Calculated properties

compound, case, theory, remark, "log10 of the rate constant of crossing the barrier in s⁻¹ (from the adsorbed state, 100 °C)", "log10 of the rate constant of crossing the barrier in s⁻¹ (from the adsorbed state, 200 °C)", "log10 of the rate constant of crossing the barrier in s⁻¹ (from the adsorbed state, 300 °C)", "log10 of the rate constant of crossing the barrier in s⁻¹ (from the adsorbed state, 400 °C)"
α-cristobalite SiO2(101) with 4.9 single silanols per nm², "reaction Ga-O-H* + Zr(NMe2)4 → Ga-O-Zr(NMe2)3* + HNMe2 (next cycle's ligand exchange; following O-H* + GaMe3 → O-GaMe2* + CH4 and then O-GaMe2* + H2O → O-GaMe(OH)* + CH4 and then O-GaMe(OH)* + H2O → O-Ga(OH)2* + CH4; the grafted Ga is bonded to one O and one OH of the surface), 1.63 nm² cell", transition-state theory on HSE06-D3(BJ)//r²SCAN+rVV10 with a ωB97M-V cluster correction, r2SCAN+rVV10 missed its lab check on barriers; a lower path may exist; other bonds change too; the products lie above the transition state; the starting surface has a lower form, 4.2, 6.1, 7.4, 8.2